First-principles data

Compound & Space group & Case & Theory & Remark & Result \\
\hline
zircon-type ZrSiO₄ & - & F(O)-N(O) associate, charge +1, spin 1/2, about Cs symmetry, nucleus: Zr with 6 O at 2.05 to 2.25 Å, 1 N at 2.30 Å and 1 F at 2.34 Å, 2.3 Å from the atom with the most spin & PBEsol on HSE06 geometries & the isotropic part lacks core polarization & axial hyperfine parameter b of ⁹¹Zr (defined by A∥ = a + 2b) 0.50 MHz \\
fluorinated rutile GeO2(110), with 5.6 terminal F and 5.6 bridging F per nm² & - & etch step *GeF2 + *O + HF(g) + HF(g) → *GeF2-F + *O-H + HF(g) (HF splitting its H-F bond over GeF2 and O, with a second HF as the proton's relay), at a site with one Ge that starts bonded to O at 1.84, O at 1.84, O at 1.86, O at 1.86, F at 1.92 and F at 1.92 Å, 1.07 nm² cell & RPBE//r²SCAN+rVV10 & not checked against measurements; sensitive to the slab's thickness & pre-reaction coadsorption energy of the two molecules (negative values indicate binding) -0.26 eV \\
gaseous Mn(OH)(Me-amd) & - & name: (N,N'-dimethylacetamidinato)(hydroxo)manganese & binary-encounter-Bethe (BEB) theory on G0W0 levels//ωB97X-D3(BJ) & not checked against measurements & electron collisional ionisation rate coefficient in a Maxwellian plasma with kT_e = 2 eV 7.4e-16 m³/s; electron collisional ionisation rate coefficient in a Maxwellian plasma with kT_e = 3 eV 5e-15 m³/s; electron collisional ionisation rate coefficient in a Maxwellian plasma with kT_e = 5 eV 3e-14 m³/s; electron collisional ionisation rate coefficient in a Maxwellian plasma with kT_e = 10 eV 1.5e-13 m³/s \\
beta-Ga2O3 & C2/m & Hf on Ga's site next to N on O's site, in its lowest form at each charge & HSE06 & the pair may not be bound; the supercell may bias an open shell's anisotropy; not checked against measurements & Fermi level above EV at which the stable charge state changes between +2 and +1, for a hydrostatic volume change of -1.5% 1.345 eV; Fermi level above EV at which the stable charge state changes between +2 and +1, for a hydrostatic volume change of +1.5% 1.369 eV; CTL (+2/+1) referenced to the valence band edge, -2% in-plane biaxial strain on (001) 1.072 eV; CTL (+2/+1) referenced to the valence band edge, +2% in-plane biaxial strain on (001) 1.505 eV; ε(+2/+1) − E_VBM under [100] uniaxial stress at -1% strain 1.278 eV; ε(+2/+1) − E_VBM under [100] uniaxial stress at +1% strain 1.431 eV \\
YAl3N4 & Cm & Re on Al's site, an ordered alloy, on the 2a site with 4 N neighbours at a mean 1.96 Å & r²SCAN with HSE06 band edges & a charge may not be stable & ZPL energy for hole capture by the +1 charge state 2.21 eV; relaxation energy E_rel (hole capture, initial charge +1) 1.01 eV; average phonon energy for hole capture in charge state +1 53 meV; lower bound on the electron–phonon coupling strength (Huang–Rhys S) for hole capture at defect charge +1 19.0; classical activation energy for non-radiative capture of a hole by the defect with charge +1 0.35 eV; free-to-bound emission linewidth at 300 K (hole capture in charge state +1) 0.62 eV \\
RuCl₄ + CH₃CH(CH₃)OH → Ru(CH₃CH(CH₃)O)Cl₃ + HCl (protonolysis, gas phase) & - & - & CCSD(T)//ωB97X-D3(BJ) & the same calculation in ωB97M-V missed its lab check on transition metals' reaction enthalpies; a ground state's spin is unsure & enthalpy of reaction at 298 K -0.4 kJ mol⁻¹ \\
BAs (F-43m) with C on 3.12% of the B sites (1.1×10²¹ cm⁻³) & - & periodic array of neutral dopants, at the undoped r2SCAN lattice, no spin-orbit coupling & LAK on r²SCAN geometries & not checked against measurements & height of the Fermi level above the conduction band bottom in the undoped crystal with the same free-electron density and a uniform neutralising background 0.292 eV \\
SiGe (F-43m) with 6.25% of the Ge atoms replaced by Mn (1.5×10²¹ cm⁻³) & - & chemically ordered alloy, periodic neutral impurities, r2SCAN lattice of the undoped host, spin-orbit coupling neglected & r2SCAN & not checked against measurements; its carriers are neither clearly free nor bound; the valence band edge is ill-defined & Mn d-band center (minority spin, in the conduction band) relative to the valence band maximum 1.49 eV; lower edge of the minority-spin Mn d resonance in the conduction band relative to the valence band maximum 0.59 eV; maximum energy of the minority-spin Mn d level within the conduction band above the VBM 3.29 eV; occupancy of the minority-spin Mn d level in the conduction band 0.0 %; percentage of the minority-spin Mn d level in the conduction band residing on the Mn atom 56 % \\
3C-silicon carbide & - & B(Si)-Hᵢ associate, 3C polytype, charge 0, C3v symmetry, atom: the defect's B, with 1 H and 3 C as neighbours & r2SCAN & - & ωE (stiffest axis, all other atoms clamped) 719 cm^-1; Einstein wavenumber along the intermediate principal axis (all other atoms fixed) 717 cm^-1; lowest vibrational wavenumber from the single-atom partial Hessian (all other atoms frozen) 616 cm^-1 \\
HfZrO4 & Pc & Sc on Hf's site next to Si on Hf's site, polar orthorhombic phase, Hf and Zr in alternate (001) planes, charge -1, atom: Sc with 6 O at 2.06 to 2.23 Å, part of the defect & r²SCAN ΔSCF & such values missed their lab check, which had only other elements & Sc 2p core-level shift with respect to Sc_Hf in the -1 charge state -0.13 eV; Sc 2p initial-state CLS vs. Sc_Hf (q = -1) -0.17 eV; final-state relaxation contribution to the Sc 2p BE shift (reference: Sc on the Hf sublattice at charge -1) 0.04 eV \\
bare Al(111) & - & C atom (in CH2; bonded to 2 H, and to 2 Al of the surface) of the adsorbed product of the step Me* → CH2* + H* (earlier: Me is adsorbed alone), coverage 0.91 per nm² & r²SCAN ΔSCF on r²SCAN+rVV10 geometries & its lab check passed, but had no case like this; the product may have lower forms & C 1s core-level binding energy relative to EF (calibrated against one experimental peak) 282.46 eV \\
amorphous In-Ga-Zn oxide (In:Ga:Zn = 5:1:6) & - & O atom (neighbours Ga at 2.00 Å (which has 5 O), Zn at 2.01 Å (4 O), In at 2.06 Å (4 O), Zn at 2.06 Å (4 O); 1.72 Å from the defect) at an O vacancy (charge +2; the missing O was bonded to 2 In and 2 Zn; nearest metals Zn at 2.2 Å, In at 2.2 Å, Zn at 2.6 Å, In at 2.6 Å and Ga at 3.3 Å), 1 eV broadening, energy scale calibrated to ZnO's measured peak & LAK with a full core hole on r²SCAN geometries & not checked against measurements; a learned potential made the glass & height of the only peak in the O K-edge absorption cross-section 1.27 Mb \\
SiO₂/4H-SiC (polar faces) & - & added F atom (bonded to 1 Si at 1.75 Å; 0.6 Å into the amorphous SiO2 from the interface at the Si face (0001) of 4H-SiC) at an O vacancy with added F (charge -1; 0.8 Å into the amorphous SiO2 from the interface at the Si face (0001) of 4H-SiC) in a stack & r²SCAN ΔSCF on HSE06 geometries & atoms' shifts narrowly missed their lab check; one small model of the interface; the passivant doesn't stay bonded at the defect & F 1s BE (vs. 4H-SiC VBM, calibrated to one measured line) 682.82 eV \\
CaF₂ (calcium fluoride) & Fm3̄m, cubic & Y(Ca), total magnetization (μB): 0 for q = +1, 1 for q = 0 & DD-r²SCAN & one charge is never the lowest (negative U); such values missed their lab check & reorganisation energy λ for q = +1, starting at the q = 0 equilibrium geometry 1.91 eV; Huang–Rhys factor on the q = +1 potential energy surface, starting from the q = 0 structure 43; effective phonon energy ħΩ in charge state +1, along the +1/0 configuration coordinate 40 meV; effective phonon energy ħΩ in charge state 0, along the +1/0 configuration coordinate 38 meV; free-to-bound emission linewidth at 0 K (hole capture in charge state 0) 0.69 eV \\
atomic I on the (0001) facet of Ru precovered with 3.1 N,N′-dimethylacetamidinate ligands per square nanometre & - & 1.59 nm² cell, Me-amd: N,N'-dimethylacetamidinate & RPBE//rev-vdW-DF2 & the same calculation in rev-vdW-DF2 missed its lab check on clean surfaces; the clean surface's cell may differ in width & change in adsorption energy relative to the clean surface (positive = weaker binding) 0.91 eV \\
Cu (copper) & Fm3̄m, cubic & Mg randomly substituted for Cu, defect-to-lattice-site ratio 12.0:100 & r²SCAN on PBEsol geometries & - & approximate Cu share of the projected DOS at the Fermi level 97 %; approximate Mg share of the projected DOS at the Fermi level 3 % \\